Simulation summary

| crystal | symmetry | case | theory | remark | result |
|---|---|---|---|---|---|
| indium gallium oxide (amorphous, 2 In per 1 Ga) | - | O atom (bonded to 3 In and 1 Ga; 3.99 Å from the defect) at an O vacancy (charge 0; the missing O was bonded to 4 In; nearest metals In at 1.6 Å, In at 2.2 Å, In at 2.2 Å, In at 2.6 Å and In at 3.6 Å) | r²SCAN | such values missed their lab check; a learned potential made the glass | ¹⁷O C_Q -0.95 MHz; asymmetry parameter of the nuclear quadrupole interaction 0.66 |
| V solute at the Σ5(310)[001] STGB in fcc Cu | - | solute coverage of one atom per 0.81 nm² | r²SCAN | only its sign was checked against measurements | ΔW_sep per solute atom (Rice-Wang), solute at the most stable site of either fracture surface, negative for embrittlement 0.51 eV; change in work of separation per area, solute in the most favourable surface site on either side of the fracture 0.10 J/m2 |
| (101) face of alpha-cristobalite SiO2 carrying 4.9 hydroxyls per square nanometre as single silanols | - | surface O atom (bonded to Si, and to Cr of the adsorbate; 0.4 Å below the adsorbate-free surface's top heavy atom) beside the adsorbed product of the step O-H* + CrO2Cl2 → O-CrO2Cl* + HCl, adsorption density 0.61 nm⁻² | r2SCAN ΔSCF on r2SCAN+rVV10 geometries | its lab check passed, but had no case like this; the product may have lower forms | O 1s XPS shift due to initial-state effects, measured from the substrate's own peak 1.28 eV |
| Si0.5Ge0.5(100) bearing OH at the Si end and H at the Ge end of each dimer, zigzagging along the dimer row | - | band of the bend of OH bonded to Si (mixed with the Si-O stretch of OH bonded to Si; motion of the slab's own bonds; one mode per cell) at the reacting site before the step O-H* + Hf(NMe2)4 → O-Hf(NMe2)3* + HNMe2, cell covering 1.2 square nanometres | GGA-PBEsol | not checked against measurements; one random arrangement of the alloy; rough, from few k-points | IR intensity per cell summed over both in-plane directions 160 km/mol |
| reaction Si3H8* → SiH3SiHSiH3* + H* on Si-terminated tetragonal MoSi2(112) precovered with 3.6 (Cp) per nm² | - | 1.65 nm² of surface per periodic cell | harmonic transition-state theory on r2SCAN+rVV10//rev-vdW-DF2 | the same calculation in rev-vdW-DF2 missed its lab check on clean surfaces' barriers; the barrier may be too high, as the path starts above the reactants' lowest state; the layer rearranges into a higher form than its reference, and a lower one may exist; the search may have missed a lower arrangement of the layer | log10 of the forward rate constant in s⁻¹ at 200 °C -1.9; log10 of the forward rate constant in s⁻¹ at 300 °C 0.4; log10 of the forward rate constant in s⁻¹ at 400 °C 2.0; log10(sr) at 300 °C, with sr the reactive sticking coefficient without blocking by the layer -13.2 |
| monoclinic zirconium oxide | - | (Cl_O–Ga_Zr) defect complex, charge +1, spin 1/2, on the O site with 3 Zr at a mean 2.09 Å, about C1 symmetry, nucleus: Ga with 4 O at 1.89 to 2.07 Å and 1 Cl at 2.34 Å, part of the defect, 2.57 Å from the atom with the most spin | HSE | this charge is never the stable one; the isotropic part lacks core polarization | ⁶⁹Ga A-tensor eigenvalue of least magnitude -26.8 MHz; middle principal value of A(⁶⁹Ga) by magnitude -28.8 MHz; gallium-69 hyperfine parameter along the principal axis of strongest coupling -29.0 MHz |
| silicon | - | pair made of an Au substitutional and vanadium in an interstitial position, charge 0, spin 1, about C3v symmetry, nucleus: Si with 4 Si at 2.36 to 2.42 Å and 1 V at 2.74 Å, 2.74 Å from the atom with the most spin, mean of 3 alike | DD-PBE0 on HSE06 geometries | - | integrated spin magnetization in the atom's Voronoi volume 0.073 electrons |
| amorphous multicomponent oxide with In, Ga and Zn cations in a mole ratio of 3:2:1 | - | O atom (bonded to 2 In and 2 Zn; 2.62 Å from the defect) at an O vacancy holding one H (charge -1; as H on metal; the missing O was bonded to 1 In, 2 Ga and 1 Zn; nearest metals Ga at 1.8 Å, In at 1.9 Å, Ga at 2.3 Å, Zn at 2.3 Å and Ga at 3.5 Å) | r²SCAN | such values missed their lab check; a learned potential made the glass; metals trap two of the electrons, and in HSE06 such forms are almost never as stable as charge +1 | ¹⁷O C_Q 2.79 MHz; asymmetry parameter of the nuclear quadrupole interaction 0.71 |
| adsorbed V monomer on TiN(111) precovered with one monolayer of O in the positions of the next N atoms | - | - | rev-vdW-DF2 | the same calculation in r2SCAN+rVV10 missed its lab check on barriers; functionals disagree on its spin; an idealized termination | lowest hopping diffusion barrier 1.027 eV |
| ordered Hf0.5Zr0.5O2 | Pc | (Sr_Hf–Sr_Hf) defect complex, polar orthorhombic phase, Hf and Zr in alternate (001) planes, charge -1, spin 1/2, about C1 symmetry, nucleus: O with 1 O at 2.06 Å, 2 Hf at 2.16 to 2.28 Å and 2 Zr at 2.16 to 2.38 Å, 2.06 Å from the atom with the most spin | DD-PBE0 on HSE06 geometries | this charge is never the stable one | ¹⁷O isotropic hyperfine coupling constant -74.4 MHz; anisotropic part b of the ¹⁷O hyperfine interaction (A∥ = a_iso + 2b) -60.8 MHz; ¹⁷O CQ -5.72 MHz; integrated spin magnetization in the atom's Voronoi volume 0.369 electrons |
| near-interface Si dangling bond (back bonds: 2 Si, 1 O) in HfSiO4 on Si(001) | - | 0.6 Å into the Si from interface 2, the lower (001) face of Si against HfSiO4, total charge 0, reaction: Si• + HCl → Si-Cl + H | r²SCAN | one path at one site in one model; the released atom ends up bonded, not free; an end point may not be fully relaxed; the path dips below its end; not checked against measurements | energy of the reaction-path end point relative to the neutral dangling bond and HCl at infinite separation 0.31 eV |
| vacancy-mediated diffusion of substitutional S paired with a vacancy on the Ir sublattice along the Σ3 (112)[1-10] symmetric tilt boundary of CsCl-type IrAl | - | - | r²SCAN | not checked against measurements; a path might leave an antisite behind; a lower path may exist | [11-1] migration barrier 4.83 eV; lowest-direction migration energy relative to bulk -0.60 eV; migration barrier in the easiest direction minus the bulk's, plus the segregation energy -1.77 eV |
| molybdenite (molybdenum(IV) sulfide) | P63/mmc | (V_S–H_i) defect complex, C_3v-symmetric center with charge -1, 2H host at measured lattice parameters | GGA-PBEsol | - | average H–Mo bond length over 3 bonds to the defect H 2.040 Å |
| luzonite Ga3AlAs4 | P-43m | P on Ga's site, an ordered alloy | r²SCAN | - | number of unpaired electrons (q = +2) 0.0; number of unpaired electrons (q = +1) 1; number of unpaired electrons (q = 0) 0.0; number of unpaired electrons (q = -1) 1; m_loc(P), q = +1, PAW-sphere projection 0.10 μB; m_loc(P), q = -1, PAW-sphere projection 0.17 μB |
| indium zinc oxide (amorphous, 1 In per 2 Zn) | - | In atom (bonded to 5 O; 3.36 Å from the defect) at an O vacancy (charge +2; the missing O was bonded to 2 In and 2 Zn; nearest metals Zn at 2.2 Å, In at 2.5 Å, In at 2.6 Å, Zn at 2.7 Å and Zn at 3.1 Å) | r²SCAN | not checked against measurements; a learned potential made the glass; without the cell's charged background, about 0.2 eV higher per unit of positive charge; with the core hole its sign may differ | initial-state chemical shift of the In 1s binding energy from its mean in the defect-free film 0.34 eV; In 1s binding energy shift without final-state effects, relative to the same atom in the absence of the defect 0.08 eV |
| C2/m β-Ga2O3 with 8.33% P-for-Ga substitution (3.2×10²¹ dopants per cm³) | - | periodic supercell, dopant charge state q = 0, site next to 4 O, undoped r2SCAN cell parameters, site point group m, SOC not included | HSE06 on r2SCAN geometries | not checked against measurements; another form is close in energy, and other methods may prefer it | calculated centre of gravity of the lowest impurity band in the gap above the valence-band edge 0.07 eV; calculated lower edge of the lowest in-gap impurity band relative to the VBM 0.02 eV; calculated maximum energy of the lowest defect band in the gap above the valence band edge 0.12 eV; lowest gap impurity band occupation 100 %; phosphorus share of the lowest impurity-derived band in the band gap 1 %; percentage of the lowest in-gap impurity band on the neighbors of P 54 % |